Calculated properties

At the RPBE//rev-vdW-DF2 level, the reaction Ru(CH2CHCHCH2)(PhEt)* → Ru(CH2CHCHCH)(PhEt)* + H* on Ru(10-15) precovered with 11.8 H per nm² (1.69 nm² cell, PhEt: ethylbenzene) (remark: the barrier may be too low, as DFT didn't follow the whole path; it binds differently on the clean surface) shows a transition-state energy relative to that on the clean surface, both referenced to the gas phase of 1.61 eV.

At the optB88-vdW//rev-vdW-DF2 level, the splitting of surface-bound H2O2 into surface-bound OOH and one H adatom on Mo(110) with C6H5C2H5 preadsorbed at an areal density of 1.7 nm⁻² (1.75 nm² cell, PhEt: ethylbenzene) (remark: the same calculation in rev-vdW-DF2 missed its lab check on clean surfaces' barriers; the search may have missed a lower arrangement of the layer; only an estimate, as no saddle converged; a reactant or product has no intact minimum; the clean surface's cell may differ in width; the clean surface's value is doubtful) shows a transition-state energy relative to that on the clean surface, both referenced to the gas phase of 0.14 eV.

At the optB88-vdW//rev-vdW-DF2 level, the reaction CH3CH2I* → C2H5* + I* on Ir(111) precovered with 3.1 acac per nm² (1.61 nm² cell, acac: acetylacetonate) (remark: the same calculation in rev-vdW-DF2 missed its lab check on clean surfaces' barriers; the layer has a lower arrangement that the search missed; the layer rearranges into a higher form than its reference, and a lower one may exist; the search may have missed a lower arrangement of the layer; it binds differently on the clean surface; the clean surface's cell may differ in width; further bonds break past the saddle) shows a transition-state energy relative to that on the clean surface, both referenced to the gas phase of 1.54 eV.

At the r²SCAN+rVV10//rev-vdW-DF2 level, the reaction HCHO* → CH2* + O* on Rh(111) precovered with 1.3 hfac per nm² (1.57 nm² cell, hfac: hexafluoroacetylacetonate) (remark: the same calculation in rev-vdW-DF2 missed its lab check on clean surfaces' barriers; the slab's lower magnetic state isn't used; the clean surface's cell may differ in width) shows a transition-state energy relative to that on the clean surface, both referenced to the gas phase of -0.05 eV.